ZrTaV4 (F-43m, cubic) by PBEsol → bulk modulus K 179 GPa
Li2RuCl6 (R-3, rhombohedral) by r2SCAN+D3(BJ) → volume per atom 20.6 Å³ per atom
MgCuO2 (Cmme, orthorhombic), +3% uniaxial strain along [010] by HSE06 (remark: without LO-TO splitting) → highest-frequency Γ mode without LO–TO splitting 532 cm^-1
ZrGa2Al (I-4m2, tetragonal) by HSE06 → C13 45.01 GPa, C33 216.3 GPa, C44 90.07 GPa, polycrystalline Poisson's ratio ν (Hill average) 0.187, longitudinal wave speed cL in a polycrystal 6.045 km s⁻¹, vt (polycrystal) 3.751 km s⁻¹
ZrCo2P2 (P-3m1, trigonal), at 3 GPa by PBEsol+DMFT → long-time d-shell moment in the paramagnet (maximum over sites) 0.146 μB, max. d-shell μ_inst 1.378 μB, quasi-particle mass in units of the bare band mass 1.226
L10 NiFe (P4/mmm), +1.5% biaxial strain in the (110) plane, other dimensions held by HSE03 (remark: without LO-TO splitting) → highest-frequency Γ mode without LO–TO splitting 247 cm^-1
InBP2 (Pmc21) by r2SCAN (remark: doubtful: the gap is so narrow that the bands may be inverted) → hole conductivity effective mass (directional harmonic mean) 0.291 m_0
Al2SiTe (I-42d, tetragonal) by PBEsol → hole conductivity effective mass (directional harmonic mean) 0.244 m_0, G_VRH 29.11 GPa, aggregate Young's modulus Y (VRH) 74.56 GPa, C11 82.57 GPa, C12 43.62 GPa
Ba2Bi2O2Se3 (C2/m) by PBEsol → lowest zone-center optical phonon frequency (negative if imaginary) 52.14 cm^-1, mean clamped-ion dielectric constant 9.373, long-wavelength index of refraction (isotropic average) 3.062
Cs2AgInCl6 double perovskite (Fm-3m, cubic) by B3PW91 → calculated lowest direct band-gap energy E_dir 2.693 eV
Ga5AlN6 (Cmmm, orthorhombic) by HSE06 → elastic-constant Debye temperature TD 787.5 K
SrAl (Cmcm) by OFR2 → volume per atom 33.0 Å³ per atom
Sr4ZnCd (Cmmm, orthorhombic) by PET-MAD-S 1.6 (machine-learned potential) → E_f -0.17 eV/atom
LaCuSi (P63/mmc), on the lattice of LaZnSi by r2SCAN (remark: without LO-TO splitting) → highest-frequency Γ mode without LO–TO splitting 269 cm^-1
Ta8Al (I4/mmm) by r2SCAN+SOC → volume per atom 17.8 Å³ per atom
SrAg2GeS4 (I222) by PET-OMat-S (machine-learned potential) → volume per atom 23.2 Å³ per atom
CoV2O6 (C2/m, monoclinic) by PBEsol → lowest zone-center optical phonon frequency (negative if imaginary) 74.19 cm^-1
Co3Si (Fm-3m, cubic) by LAK → volume per atom 11.2 Å³ per atom
Na6Al2As3P (Cm, monoclinic) by PET-OMAD-S+D3(BJ) (machine-learned potential) (remark: doubtful: it relaxed to a cell whose proportions differ from the given one's by over 8%) → E_f -0.50 eV/atom
K2O (Pnma, orthorhombic) by PET-MAD-S 1.6 (machine-learned potential) → G_VRH 14.50 GPa, aggregate Young's modulus Y (VRH) 37.16 GPa, polycrystalline Poisson's ratio ν (Hill average) 0.281, longitudinal wave speed cL in a polycrystal 4.272 km s⁻¹, vt (polycrystal) 2.357 km s⁻¹, elastic-constant Debye temperature TD 288.2 K
SnBeSeTe (P63mc, hexagonal) by LDA (remark: doubtful: the gap is so narrow that the bands may be inverted) → hole conductivity effective mass (directional harmonic mean) 0.324 m_0
CuPt-ordered GaAlAs2 by PET-OMAD-S (machine-learned potential) → volume per atom 22.8 Å³ per atom
LaAuSe2 (C2/m), -3% biaxial strain in the (001) plane by SevenNet-0 (machine-learned potential) → total energy per atom referenced to zero strain 6.961 meV per atom, mean in-plane stress (negative in compression) -1.240 GPa
PtCoO2 delafossite, at 10 GPa by LDA → density of electronic states g(E) within roughly 0.2 eV on either side of the Fermi level 0.153 states/eV per atom, mean Fermi velocity ⟨vF⟩ 6.718 10⁵ m/s